DFT results

[TM] Al2IrCr (Fm-3m), neutral Cr_Ir, 32-atom cell: density of states within about 0.4 eV of the Fermi level = 0.321 states/eV per atom, spin polarisation near the Fermi level = -36.57 %, net spin moment of the cell = 24.97 μB, largest spin moment on one atom = 2.916 μB
[PBEsol] VHf2NbC4 (P-1): density of states within about 0.4 eV of the Fermi level = 0.374 states/eV per atom
[r²SCAN-L] A15 Mo3Si: density of states within about 0.4 eV of the Fermi level = 0.490 states/eV per atom
[r²SCAN+SOC] Sn3Si5C3Ge5 (Pm), P_Ge (site 1 of 5), 1 in 10 (remark: doubtful: it includes the strain energy of another functional's geometry): substitution energy = -0.2 eV
[TM] ordered SrS0.8Se0.2(100) slab (C2/m), 6.1 Å film (remark: doubtful: it includes the strain energy of another functional's geometry): surface energy = 1.3 J/m2
[PBEsol] PtGe2, (110) film, about 11 Å thick, with Ir for the outermost Pt: density of states within about 0.2 eV of the Fermi level = 0.460 states/eV per atom
[SevenNet-0 (machine-learned potential)] ZrRh2Cu (Fm-3m), Li substituting for Cu, 1 in 8: substitution energy = -0.4 eV
[HISS+SOC] La2ZnPtO6 (R-3), (11-20) surface, 8.5 Å film: electron affinity = 4.0 eV
[r²SCAN+rVV10] Sc3In3Al2N8 (P3m1), neutral Sc vacancy, 32-atom cell: net spin moment of the cell = 3 μB, largest spin moment on one atom = 0.614 μB
[r²SCAN+SOC] Pd4Ca2Ge3Si (C222), Zr_Ca, 1 in 6: density of states within about 0.4 eV of the Fermi level = 0.435 states/eV per atom
[r²SCAN] KCuTe (P63/mmc), (11-20) surface, 8.8 Å film: surface energy = 0.4 J/m2
[PBEsol] half-Heusler PtDySb(110) slab, 4.6 Å film: mean distance to the nearest neighbour = 2.677 Å, distance between the film's outermost nuclei = 2.465 Å, shortest distance between two atoms = 2.658 Å
[r²SCAN+rVV10] Cd2GeAs4 (Pnma), Mn_Cd, 1 in 8: net spin moment of the cell = 5 μB, largest spin moment on one atom = 4.359 μB
[MACE-MPA-0 (machine-learned potential)] Al7Ag (R-3m): volume = 17 Å³/atom
[PBEsol] Zr4HF3 (I-42m): volume = 15 Å³/atom
[optB88-vdW] Hf3NbC2Si2 (P3m1), (11-20) surface, 6.4 Å film: density of states within about 0.2 eV of the Fermi level = 0.570 states/eV per atom